DFT results

Mg2Ag4Ga (P1) was studied in r2SCAN, where its Ag 4d PDOS per atom integrated over occupied states equals 9.8, its silver 4d band centre (filled states only, Fermi level at zero) equals -5.24 eV, its Ga 4s PDOS per atom integrated over occupied states equals 1.6, its gallium 4s band centre (filled states only, Fermi level at zero) equals -6.40 eV, its Ga 4p PDOS per atom integrated over occupied states equals 3.0 and its gallium 4p band centre (filled states only, Fermi level at zero) equals -3.10 eV.
Tl4USe5 (I4/m) was studied in r²SCAN+rVV10, where its Tl 6s PDOS per atom integrated over occupied states equals 1.8, its normalized first moment of the occupied Tl 6s projected density of states about the VBM equals -4.08 eV, its Tl 6p PDOS per atom integrated over occupied states equals 1.0, its U 6d PDOS per atom integrated over occupied states equals 2.8, its U 5f PDOS per atom integrated over occupied states equals 2.8 and its normalized first moment of the occupied U 5f projected density of states about the VBM equals -0.91 eV.
FePtInO6 (P42nm) was studied in r²SCAN+U, where its Fe 3d PDOS per atom integrated over occupied states equals 5.6, its normalized first moment of the occupied Fe 3d projected density of states about the VBM equals -5.70 eV, its Pt 5d PDOS per atom integrated over occupied states equals 7.1, its normalized first moment of the occupied Pt 5d projected density of states about the VBM equals -4.78 eV, its In 5s PDOS per atom integrated over occupied states equals 0.5 and its normalized first moment of the occupied In 5s projected density of states about the VBM equals -5.11 eV.
VFeNiAl (F-43m) was studied in r2SCAN, where its Al 3p PDOS per atom integrated over occupied states equals 2.7 and its aluminum 3p band centre (filled states only, Fermi level at zero) equals -3.60 eV.
EuZnH4 (Pnma) was studied in r2SCAN, where its Eu 5d PDOS per atom integrated over occupied states equals 1.6, its normalized first moment of the occupied Eu 5d projected density of states about the VBM equals -4.73 eV, its Eu 4f PDOS per atom integrated over occupied states equals 6.9, its normalized first moment of the occupied Eu 4f projected density of states about the VBM equals -0.20 eV, its Zn 3d PDOS per atom integrated over occupied states equals 9.9 and its normalized first moment of the occupied Zn 3d projected density of states about the VBM equals -8.23 eV.
Hf2Ga2Al (C2/m) was studied in r2SCAN, where its Hf 5d PDOS per atom integrated over occupied states equals 3.1, its hafnium 5d band centre (filled states only, Fermi level at zero) equals -2.02 eV, its Ga 4s PDOS per atom integrated over occupied states equals 1.0, its gallium 4s band centre (filled states only, Fermi level at zero) equals -7.27 eV, its Ga 4p PDOS per atom integrated over occupied states equals 2.4 and its gallium 4p band centre (filled states only, Fermi level at zero) equals -3.28 eV.
Within r2SCAN, HfZrTiNiPd3As4 (Pm) is found to have a Hf 5d PDOS per atom integrated over occupied states of 3.0, a hafnium 5d band centre (filled states only, Fermi level at zero) of -3.21 eV, a Zr 4d PDOS per atom integrated over occupied states of 3.1, a zirconium 4d band centre (filled states only, Fermi level at zero) of -3.03 eV, a Ti 3d PDOS per atom integrated over occupied states of 2.9 and a titanium 3d band centre (filled states only, Fermi level at zero) of -2.24 eV.
Gd3Os (Pnma) was studied in r2SCAN, where its Gd 5d PDOS per atom integrated over occupied states equals 2.1, its gadolinium 5d band centre (filled states only, Fermi level at zero) equals -1.74 eV, its Gd 4f PDOS per atom integrated over occupied states equals 7.0, its gadolinium 4f band centre (filled states only, Fermi level at zero) equals -5.21 eV, its Os 5d PDOS per atom integrated over occupied states equals 7.2 and its osmium 5d band centre (filled states only, Fermi level at zero) equals -2.07 eV.